First-principles data

LiCdInSe3 (010) (#8), thickness t = 8.4 Å by DFT (PBEsol) → ionisation energy 5.91 eV
Pd6Se7Cl (Pm), close pair by vdW-DF3-opt2 (remark: doubtful: it includes the strain energy of another functional's geometry) → defect–defect interaction energy (negative if attractive) 0.049 eV
ZrCrGe (P-62m), (10-10) surface, 17.5 Å film by DFT (PBEsol) → DOS near E_F (about ±0.2 eV) 0.621 states/eV per atom, near-E_F spin polarization 7.90 %, maximum local spin moment 2.461 μB
CrRh2Se4 (#2), Mn incorporated on the Rh sublattice, 1/8 substitution by r2SCAN+rVV10 (remark: doubtful: it includes the strain energy of another functional's geometry) → substitution energy E_sub -0.82 eV